{"compound": "wurtzite AlN", "space_group": "P6_3mc, hexagonal", "system": "aluminum-site nickel (NiAl), charge -2, spin 1/2, about Cs symmetry, nucleus: Al with 4 N at 1.82 to 1.91 Å, 3.17 Å from the atom with the most spin", "method": "DD-PBE0 on HSE06 geometries", "remark": "the isotropic part lacks core polarization", "²⁷Al Fermi contact coupling A_iso [MHz]": 2.19, "axial part b of the aluminum-27 hyperfine interaction (A∥ = A_iso + 2b) [MHz]": 0.59}